Zr3Pb (P63/mmc); GGA-PBEsol; formation energy: -0.2 eV per atom
ZrNbCN (Pmma); GGA-PBEsol; volume: 11 Å³ per atom
Ti$_2$Fe$_2$Ir$_2$AlGa (No. 115), 1 + 1 superlattice; rMS-RPBEl (remark: doubtful); electron effective mass: 0.60 electron masses
SnGeSeTe (R3m); r²SCAN (remark: doubtful); hole mass (harmonic mean over directions): 0.187 m_e
VFe$_2$Pt$_2$ (No. 12); GGA-PBEsol (remark: doubtful); density of states within about 0.4 eV of the Fermi level: 1.052 states/eV per atom; spin polarisation near the Fermi level: -29.06 %; largest spin moment on one atom: 2.525 μB
SrLaLiSTe$_2$ (No. 63); HSE; calculated band gap: 1.7 eV
Ni$_2$MnFe (No. 51), 2 + 2 superlattice; PET-OMat-S (machine-learned potential) (remark: not the ground state; doubtful: it relaxed to a cell whose proportions differ from the given one's by over 8%); volume: 12 Å³ per atom
strontium acetylide (SrC$_2$) (No. 12); rMS-RPBEl; formation energy: -0.1 eV per atom; vs measured: SrC2 (I4/mmm): formation enthalpy -75 kJ/mol (298 K)